DFT results

Compound, Symmetry, System, Functional, Remark, Result
MgPtNiAl, F-43m, "neutral Al-on-Ni antisite, 32-atom cell, from the pure elements", MACE-MPA-0 (machine-learned potential), -, formation energy E_f 0.95 eV
rhombohedral MgNi2Cu3, R-3m, "(0001) surface plane, 12.5 Å film", DFT-r2SCAN, -, work function φ 4.18 eV
W2Cr4GeSi, P4/mmm, -, MACE-MPA-0 (machine-learned potential), -, mean atomic volume 13.2 Å^3/atom
rhombohedral GeSb2Te4 (GST124), R-3m, "neutral Ge antisite on the Sb site, 28-atom cell", DFT-r2SCAN, -, density of electronic states g(E) within roughly 0.4 eV on either side of the Fermi level 0.398 states/eV per atom
TiNb5Ge3, R3, -, PET-OMat-S (machine-learned potential), -, mean atomic volume 18.3 Å^3/atom
rhombohedral CaRuPd2Ga4, R-3m, "Sr dopant on a Ca site, 1 in 4", r²SCAN+SOC, -, density of electronic states g(E) within roughly 0.4 eV on either side of the Fermi level 0.387 states/eV per atom
hexagonal Ti2PtCuAl2, P-6m2, -, PET-OMAD-S (machine-learned potential), -, bulk elastic modulus 145 GPa
cubic V14PdIr, Pm-3m, -, MACE-MPA-0 (machine-learned potential), -, G_VRH 58.27 GPa; polycrystalline Young's modulus (Hill) 159.1 GPa; highest Γ-point phonon frequency of the simulation cell 273.6 cm-1; ΔE_mix vs. Im-3m V7Ir and Im-3m V7Pd 2.316 meV per atom; Poisson's ratio from the Hill-averaged bulk and shear moduli 0.365; longitudinal sound velocity vl (polycrystalline) 5.941 km/s
Li2TlBiCl6, R-3, "Mg substituting for Li, 1 in 6", DFT-PBEsol, -, "lattice constant a 6.727 Å; unit-cell parameter c 22.48 Å; ⟨dNN⟩ (dopant site, 6-fold coordination) 2.516 Å; atomic volume change ΔΩ/Ω0 2.877 %"
monoclinic Sc5TiAs6, C2/m, "(010) surface plane, 17.0 Å film", BEEF-vdW, doubtful: it includes the strain energy of another functional's geometry, surface energy per unit area 1.30 J/m2
Sc3Pd2Zn7, C2/m, "neutral Sc-on-Zn antisite (site 2 of 3), 36-atom cell", DFT-r2SCAN, -, density of electronic states g(E) within roughly 0.4 eV on either side of the Fermi level 0.678 states/eV per atom
ZrIr2In, I4/mmm, -, AM05, -, density of electronic states g(E) within roughly 0.4 eV on either side of the Fermi level 0.261 states/eV per atom